Within HSE06, tetragonal Hf3Fe2Ni (P4/mmm, #123) (uniaxial strain ∥ [100]: +3%) is found to have a calculated energy gap of 0.00 eV.